* tetragonal Pt₅TlSi in P4/mmm, with +2.25% equibiaxial strain parallel to (001) in the ordered crystal's frame: PBE average DOS within approximately ±0.4 eV of the Fermi level 0.455 states/eV per atom
* monoclinic Ir₄ZnAlB₄ in C2/m, V_Ir× center (site 1 of 2), simulation box of 30 atoms: r²SCAN (remark: doubtful: the average over energy may be far from the value at the Fermi level itself, and can even change the other way) average DOS within approximately ±0.4 eV of the Fermi level 0.209 states/eV per atom